Computed values

At the HSE12 level, BaFe4O7 (P63/m) (+2.25% uniaxial strain along [1-100]) (remark: not the ground state) shows a maximum atom-resolved spin moment of 4.250 μB.
At the PBEsol level, Fe1 Mo1 Se4 (P2/c) shows a ΔH<sub>f</sub> of -0.37 eV/atom.
At the r2SCAN level, corundum-type V<sub>2</sub>O<sub>3</sub> (biaxial ε<sub>∥</sub> = +0.5%, (11-20) plane) shows an ε<sub>zz</sub> (z normal to the (11-20) plane) of -0.764 %.
At the HSE06 level, Li2 Pb1 S2 Se2 Sn1 (P2) shows a shortest center-to-vertex distance in the S coordination polyhedron of 2.389 Å and a longest S bond length in the first coordination shell of 2.472 Å.
At the PBEsol level, Bi2 Ta3 V1 Zr3 (P-62m) shows a volume per atom of 20.3 Å^3/atom.
At the PBEsol level, O8 Pb1 Se2 Tl2 (R-3m) shows an incompressibility of 36 GPa.
According to r2SCAN, Fe1 Mo1 V6 (P4/mmm) (biaxial ε<sub>∥</sub> = +0.8%, (001) plane) has an a-axis lattice constant of 4.213 Å, a unit-cell edge length c of 5.930 Å, a calculated density of 7.216 g cm⁻³, an average nearest-neighbour interatomic distance of 2.563 Å, a shortest center-to-vertex distance in the V coordination polyhedron of 2.549 Å and a longest V bond length in the first coordination shell of 3.058 Å.
According to LDA, F1 O1 P1 (P2<sub>1</sub>) (uniaxial strain ∥ [001]: +3.6%, transverse dimensions constant) (remark: doubtful) has a hole effective mass m<sub>h</sub>* harmonically averaged over directions of 1.303 m0.
At the r2SCAN level, Ta3NbO6 (P-1) (+2.4% uniaxial strain along [100]) shows a volume per atom of 13.9 Å^3/atom.
At the WC level, Cl4 K2 Pb1 (C2/m) shows an incompressibility of 17 GPa.
At the HSEsol level, Ge2 Mo2 W1 (P4/mbm) (at the lattice parameters of Ti<sub>2</sub>WGe<sub>2</sub>) shows an electronic density of states near the Fermi level (within about 0.2 eV) of 0.502 states/eV per atom.
At the OFR2 level, In3 Pb1 Ru2 (Pmna) (remark: doubtful: it includes the strain energy of another functional's geometry) shows an energy per atom referenced to the Fmmm atomic arrangement of 1.594 meV/atom.
According to r2SCAN, Ge1 Mn2 W1 (P4/mmm) (biaxial ε<sub>∥</sub> = +2.25%, (001) plane) has a reflectivity R(λ = 589 nm) of 63.72 %, an optical constant n at 193 nm of 1.555 and an Im(ñ) at 193 nm of 2.913.
According to rVV10, RhC<sub>4</sub>N<sub>2</sub>H<sub>4</sub>Br<sub>2</sub> (Cmmm) has a ΔH<sub>f</sub> of -0.21 eV/atom.
At the WC level, Ga2 Mn1 Pt1 (P4/mmm) (remark: not the ground state) shows a volume per atom of 13.9 Å^3/atom.
At the PBEsol level, Ge1 Sb3 Zn4 (Pm-3m) (at the lattice parameters of Au<sub>4</sub>GeSb<sub>3</sub>) shows an incompressibility of 53 GPa.